Computed values

the reaction RuCl2(CO)3* → RuCl2(CO)2* + CO* on Ru(0001) precovered with 13.8 Al per nm², 1.02 nm² cell by harmonic transition-state theory on RPBE//rev-vdW-DF2 (remark: the surface itself rearranges; only an estimate, as no saddle converged; may be too fast, as any rise to the separated fragments isn't counted) => log₁₀ of the surface reaction probability per collision from the gas phase at 300 °C 0.0
transfer of one hydrogen atom from CH3CH2OH* to the surface, leaving CH3CH2O*, on Rh(111) initially covered with 1.9 Cp rings/nm², 1.57 nm² cell by harmonic transition-state theory on r2SCAN+rVV10//rev-vdW-DF2 (remark: the same calculation in rev-vdW-DF2 missed its lab check on clean surfaces' barriers; any barrier to entering the layer is left out; the slab's lower magnetic state isn't used) => base-10 logarithm of the reaction probability per incident gas molecule at 300 °C, if not blocked by the layer -1.4
the reaction (CH3)3CNH2* → CH3C(CH2)(CH3)NH2* + H* on Mo(110) precovered with 2.7 CH2CHCH2 per nm², 1.12 nm² cell by harmonic transition-state theory on rev-vdW-DF2 (remark: this method missed its lab check on clean surfaces' barriers; any barrier to entering the layer is left out; may be too fast, as any rise to the separated fragments isn't counted) => base-10 logarithm of the reaction probability per incident gas molecule at 300 °C, if not blocked by the layer -2.0
CH3OH* dissociation into CH3* and OH* on F-precovered Ir(211) (12.8 F/nm²), 1.09 nm² cell by harmonic transition-state theory on rev-vdW-DF2 (remark: this method missed its lab check on clean surfaces' barriers; the barrier may be far too high, as the path may not begin at the reactant's lowest pose; any barrier to entering the layer is left out) => base-10 logarithm of the reaction probability per incident gas molecule at 300 °C, if not blocked by the layer -5.8